Calculated properties

Formula  Space group  Case  Functional  Remark  Result
Pd2GeSi  P4mm  Pt substituting for Pd (10-fold site), 1 in 16  r2SCAN  -  substitution energy -0.16 eV
(111)-oriented VW surface  Fd-3m, cubic  14.1 Å thick film  HISS  -  work function 3.90 eV
Sc3Au3ZnSn2  Amm2, orthorhombic  -  optB88-vdW  doubtful: it includes the strain energy of another functional's geometry  formation energy -0.62 eV/atom
(110)-oriented PdCrO4 surface  I41md, tetragonal  4.5 Å thick film  r²SCAN+rVV10  -  largest spin moment on one atom 0.000 μB
La2Pd5Zn2  P4/mmm, tetragonal  substitutional strontium on the lanthanum site (16-fold site), substituted fraction x = 1/8  r2SCAN  -  density of states within about 0.4 eV of the Fermi level 0.393 states/eV per atom
MnAu9Ag2  P4/mmm  neutral O interstitial, 24-atom cell, from the pure elements  r2SCAN  not the ground state  formation energy 1.42 eV
SiGe7N16  R-3  -  r2SCAN  -  energy of mixing from SiN2 and GeN2 in the Pa-3 structure 7.790 meV/atom
La2Zn5Al3  P-4m2, tetragonal  neutral carbon interstitial defect, pure-element reservoirs, 30-atom supercell  PBEsol  -  formation energy 1.45 eV
CaYIr  -  (110) surface slab, approximately 7 Å thick, with La on the outermost Ca sites  SCAN+rVV10  -  work function 3.24 eV
(001)-oriented ZnTa2O6 surface  P42/mnm, tetragonal  13.7 Å thick film  r2SCAN  -  electron affinity 4.60 eV
CdZn2O3  I-4m2, tetragonal  -  r²SCAN+D4  -  volume 13.0 Å³/atom
Nb2TiSiC4  P3m1, trigonal  neutral vacant niobium site (site 1 of 2), 32-atom supercell  MN15-L  -  density of states within about 0.4 eV of the Fermi level 0.305 states/eV per atom
CaBi  P4/mmm  neutral Bi vacancy, 32-atom cell, Bi-rich  LDA  doubtful: it includes the strain energy of another functional's geometry  formation energy 1.31 eV
(010)-oriented Fe2PtNi4 surface  Cm, monoclinic  3.9 Å thick film  r2SCAN  -  calculated band gap 0.00 eV
(11-20)-oriented CsSnSb surface  P63mc, hexagonal  6.7 Å thick film  HSE12s  -  ionization energy 3.12 eV
CoPtNi2SiGe  Imm2  -  r2SCAN  -  formation energy -0.33 eV/atom
Rb2Te5  C2/m  -  PBEsol+D3(BJ)  -  calculated widest gap near the Fermi level 0.330 eV; calculated gap between filled and empty levels 0.330 eV
Sc2HfPd3Ge3  Amm2  neutral Ge vacancy (next to 2 Hf, 3 Pd and 4 Sc), 36-atom cell  HISS  -  density of states within about 0.4 eV of the Fermi level 0.364 states/eV per atom
Co3Pd2Ni3  Pmmm, orthorhombic  -  r2SCAN  -  net magnetic moment 1.10 μB/atom
HgIn4As4Se  R3m, rhombohedral  substitutional lead on the indium site (site 2 of 4), 6.25% Pb-doped  r2SCAN  -  lattice constant a 4.344 Å; lattice constant c 53.33 Å; mean distance from the doped site to its 4 nearest neighbours 2.766 Å; change in volume per atom 1.198 %
(100)-oriented Sc2Cu2Zn3 surface  C2/m, monoclinic  12.5 Å thick film  vdW-DF3-opt1  -  density of states within about 0.2 eV of the Fermi level 0.756 states/eV per atom
NbPtS3Se  Pm  neutral S vacancy (site 3 of 3), 24-atom cell, from the pure elements  rev-vdW-DF2  -  formation energy 0.99 eV
Hf3P  I-4  -  PBEsol  -  density of states within about 0.4 eV of the Fermi level 0.699 states/eV per atom; shear modulus (Hill average) 80.57 GPa; Young's modulus (Hill average) 204.2 GPa; elastic constant C11 250.2 GPa; elastic constant C12 108.4 GPa; elastic constant C13 81.93 GPa
(11-20)-oriented SrMg2P2 surface  P-3m1, trigonal  12.8 Å thick film  HSE06  -  electron affinity 2.36 eV
Ti5RhPd4  P4/mmm, tetragonal  substitutional vanadium on the titanium site (site 1 of 3), substituted fraction x = 1/20  PBEsol  -  density of states within about 0.4 eV of the Fermi level 1.144 states/eV per atom; largest spin moment on one atom 0.987 μB
NbPt3  P21/m  Bi substituting for Nb (site 2 of 2), 1 in 8  HSE06  -  substitution energy 3.00 eV
Pt2Al3  P-3m1, trigonal  substitutional iridium on the aluminum site (11-fold site), substituted fraction x = 1/27  r²SCAN+rVV10  -  density of states within about 0.4 eV of the Fermi level 0.242 states/eV per atom
BaAl2Te4  P4/nbm, tetragonal  -  GW (G0W0 from PBEsol)  -  calculated band gap 2.44 eV
TiFeSi  Pnma, orthorhombic  -  PBEsol  -  calculated band gap 0.00 eV
La2AgCu3As4  P-4m2  neutral As vacancy (site 3 of 3), 30-atom cell, from the pure elements  r2SCAN  -  formation energy 2.36 eV
HfZr3Ir4Sn4  Pm, monoclinic  -  r2SCAN  -  volume 19.6 Å³/atom
(110)-oriented SrSbO2Cl surface  P21/m, monoclinic  10.5 Å thick film  HSE06  -  calculated smallest direct gap 4.298 eV